Calculated properties

| formula | theory | remark | surface reaction energy ΔE, each adsorbate in its own cell [eV] |
|---|---|---|---|
| surface reaction AlH₂(N(CH₃)₃)(ads) → AlH₂(ads) + N(CH₃)₃(ads) on W(110) | r2SCAN+rVV10//rev-vdW-DF2 | this method puts whole depositions too far uphill | 0.56 |
| splitting of CHNH₂* into co-products NH₂* and CH* on the (0001) face of ruthenium | RPBE//rev-vdW-DF2 | not checked against measurements | -0.70 |